Calculated properties

We ran DFT-PBEsol on Ti3 adsorbed on clean wurtzite ZnO(10-10) (lowest-energy structure found, surface reactions included) (remark: the same calculation in r2SCAN+rVV10 missed its lab check; may include a change of the surface itself; an atom lies within the surface; it reacts with the surface, and a lower structure may well be missing) and found that its energy per atom to break the cluster up completely into isolated adatoms on the surface is -0.33 eV and its formation energy per atom with respect to bulk metal is -2.43 eV.

When the aqueous conversion of [Fe(C4H5O6)(H2O)4]⁺ (octahedral, quintet, ligand bound by 1 alcohol OH and 1 carboxyl O, protonated at alcohol O, carboxyl O and coordinated alcohol O) to [Fe(C4H5O6)(H2O)3]⁺ (octahedral, quintet, ligand bound by 1 alcohol OH and 2 carboxyl O, protonated at alcohol O, carboxyl O and coordinated alcohol O) (balanced by liquid water; ligand, in any protonation state: L-tartrate) is calculated with ωB97M-V/SMD//B3LYP-D4 with no outer waters (remark: not checked against measurements), the Gibbs energy change under standard-state conditions at 25 °C is 8.8 kJ/mol.

When one Ta atom on free-standing intact monolayer h-BN under 4% biaxial tension is calculated with rev-vdW-DF2 on r²SCAN+rVV10 geometries (remark: the same calculation in r2SCAN+rVV10 missed its lab check), the adsorption energy at the most stable site, relative to the isolated atom (positive = bound) is 0.99 eV and the transition-state energy for penetration relative to the free atom is 1.83 eV.

When Pca2₁ HfO₂ with Y on 6.25% and P on 6.25% of the cation sites (0 GPa, one Hf₂₈Y₂P₂O₆₄ quasirandom supercell, spatially uniform +P to −P switching, cross-plane oxygen motion through Pbcm) is calculated with DFT-r2SCAN (remark: not checked against measurements), the ferroelectric switching barrier is 214.3 meV per formula unit, the E_reversed − E_initial (dopants fixed in place) is -4.7 meV per formula unit and the Ps along c (ΔP/2) is 83.6 μC cm⁻².

We ran DFT-r2SCAN on an O atom (bonded to 1 Ga and 3 Zn; 3.58 Å from the defect) at interstitial H (charge -1; as H on metal; nearest metals Zn at 1.7 Å, In at 1.9 Å, In at 2.7 Å, In at 3.3 Å and Ga at 3.3 Å) in amorphous 5:1:3 indium-gallium-zinc oxide (remark: such values missed their lab check; a learned potential made the glass; usually not the lowest form at this charge; the sign means little, as η is near 1) and found that its C_Q(¹⁷O) is 2.80 MHz and its asymmetry parameter η of the electric field gradient tensor is 0.91.

We ran optB86b-vdW on r²SCAN geometries on K dissolved in molybdenum monocarbide [P-6m2] (rich limits from the elemental reference phases or the onset of spontaneous vacancy formation, neglecting secondary compound phases) (remark: the same calculation in r2SCAN missed its lab check; this route is in doubt) and found that its equilibrium activation energy for diffusion by the Mo vacancy mechanism, relative to its most stable site (Mo-rich limit) is 7.58 eV and its C-rich equilibrium activation enthalpy of diffusion via V_Mo, with its most stable site as the zero of energy is 7.13 eV.

When Mg diffusion along the Σ13 (320)[001] symmetric tilt grain boundary in fcc Cu is calculated with DFT-PBEsol (remark: the same calculation in r2SCAN missed its lab check), the activation energy for diffusion along [001] (including any defect formation energy) is 1.47 eV, the activation energy for diffusion along [2-30] (including any defect formation energy) is 1.82 eV, the change in diffusion activation energy from bulk to boundary (direction of lowest activation energy) is -0.40 eV and the Ea,gb(min) − Ea,bulk + ΔE_seg is -1.15 eV.

When a surface O atom (bonded to 2 Hf, and to C of the adsorbate; 0.9 Å below the adsorbate-free surface's top heavy atom) beside intact adsorbed CH2 on hydroxyl-covered monoclinic HfO₂(-111) with OH densities of 2.3 nm⁻² (terminal) and 2.3 nm⁻² (bridging) (surface concentration Γ = 0.76 nm⁻²) is calculated with PBEsol ΔSCF on r²SCAN+rVV10 geometries (remark: its lab check passed, but had no case like this; at best metastable, as a reacted form is lower; a bond of the surface opens), the BE(O 1s) relative to E_vac of the surface prior to adsorption (single-line experimental calibration) is 536.55 eV and the O 1s CLS relative to the substrate component is 1.20 eV.